Simulation summary

BEEF-vdW on rev-vdW-DF2 geometries gives an ordered monolayer of the carboxylic acid C9H18O2 (R-COOH → RCOO* + ½ H2, R = octyl) on Cu(100) (clean surface) (3.94 × 10¹⁴ molecules/cm², 1 per cell) (remark: not checked against measurements) a reaction energy per molecule (from the uncoated surface and the gas, negative if favourable) of -1.03 eV and a work function of the uncoated surface of 4.73 eV. optB88-vdW on rev-vdW-DF2 geometries gives an ordered monolayer of the thiol C11H24S (R-SH → RS* + ½ H2, R = undecyl) on bare TiN(100) (3.74 molecules per nm², 1 per cell) (remark: not checked against measurements) a reaction energy per molecule (from the uncoated surface and the gas, negative if favourable) of -2.43 eV. r2SCAN+rVV10 on rev-vdW-DF2 geometries gives an ordered monolayer of the phosphonic acid C11H25O3P (R-PO(OH)2 → RPO3H* + ½ H2, R = undecyl) on Ru(0001) (clean surface) (3.17 × 10¹⁴ molecules/cm², 1 per cell) (remark: not checked against measurements) a reaction energy per molecule (from the uncoated surface and the gas, negative if favourable) of -3.10 eV and a work function of the uncoated surface of 5.17 eV. BEEF-vdW on rev-vdW-DF2 geometries predicts that an ordered monolayer of the carboxylic acid C13H10O2 (R-COOH → RCOO* + ½ H2, R = biphenyl-4-yl) on bare Mo(110) (3.58 molecules per nm², 1 per cell) (remark: not checked against measurements; a carboxylate has bent over, and binds through its carbon too) has a reaction energy per molecule (from the uncoated surface and the gas, negative if favourable) of -2.11 eV. r2SCAN+rVV10 on rev-vdW-DF2 geometries predicts that an ordered monolayer of the thiol C11H24S (R-SH → RS* + ½ H2, R = undecyl) on Ag(111) (clean surface) (3.97 × 10¹⁴ molecules/cm², 2 per cell) (remark: not checked against measurements; without the metal adatoms that real thiolates bind) has a reaction energy per molecule (from the uncoated surface and the gas, negative if favourable) of -1.73 eV. BEEF-vdW on rev-vdW-DF2 geometries gives an ordered monolayer of the phosphonic acid C6H6F9O3P (R-PO(OH)2 → RPO3H* + ½ H2, R = 1H,1H,2H,2H-perfluorohexyl) on bare W(110) (2.36 molecules per nm², 1 per cell) (remark: not checked against measurements) a reaction energy per molecule (from the uncoated surface and the gas, negative if favourable) of -2.43 eV and a work function of the uncoated surface of 5.05 eV. rev-vdW-DF2 predicts that an ordered monolayer of the thiol C11H22S (R-SH → RS* + H*, R = undec-10-enyl, H* on a surface anion) on bare anatase TiO2(101) (2.58 molecules per nm², 1 per cell) (remark: not checked against measurements; protons moved, so the layer isn't quite the equation's product) has a reaction energy per molecule (from the uncoated surface and the gas, negative if favourable) of -1.61 eV and a reaction energy per area (from the uncoated surface and the gas, negative if favourable) of -4.2 eV/nm². r2SCAN+rVV10 on rev-vdW-DF2 geometries predicts that an ordered monolayer of the amine C8H19N (R-NH2 → RNH2*, R = octyl) on bare (-111) surface of the monoclinic polymorph of HfO<sub>2</sub> (4.58 × 10¹⁴ molecules/cm², 2 per cell) (remark: not checked against measurements) has a reaction energy per molecule (from the uncoated surface and the gas, negative if favourable) of -1.74 eV. r2SCAN+rVV10 on rev-vdW-DF2 geometries predicts that an ordered monolayer of the alkyne C10H18 (R-C≡CH → RCC* + ½ H2, R = octyl) on Co(0001) (clean surface) (5.44 × 10¹⁴ molecules/cm², 2 per cell) (remark: not checked against measurements) has a reaction energy per molecule (from the uncoated surface and the gas, negative if favourable) of -2.50 eV and a work function of the uncoated surface of 5.13 eV. r2SCAN+rVV10 on rev-vdW-DF2 geometries predicts that an ordered monolayer of the aminosilane C10H16F9NSi (O-H* + R-SiMe2(NMe2) → O-SiMe2R* + HNMe2, R = 1H,1H,2H,2H-perfluorohexyl) on α-cristobalite SiO<sub>2</sub>(101) slab with a single-silanol surface coverage of 4.9 per nm² (2.45 × 10¹⁴ molecules/cm², 2 per cell) (remark: not checked against measurements) has a reaction energy per molecule (from the uncoated surface and the gas, negative if favourable) of -1.21 eV. r2SCAN+rVV10 on rev-vdW-DF2 geometries predicts that an ordered monolayer of the carboxylic acid C13H26O2 (R-COOH → RCOO* + H*, R = dodecyl, H* on a surface anion) on bare monoclinic WO3(001) (1.84 molecules per nm², 1 per cell) (remark: not checked against measurements; protons moved, so the layer isn't quite the equation's product) has a reaction energy per molecule (from the uncoated surface and the gas, negative if favourable) of -2.22 eV. BEEF-vdW on rev-vdW-DF2 geometries gives an ordered monolayer of the sulfonic acid C8H18O3S (R-SO3H → RSO3* + H*, R = octyl, H* on a surface anion) on α-Al<sub>2</sub>O<sub>3</sub> (surface orientation (0001), no adsorbates) (5.11 × 10¹⁴ molecules/cm², 1 per cell) (remark: not checked against measurements) a reaction energy per molecule (from the uncoated surface and the gas, negative if favourable) of -2.34 eV.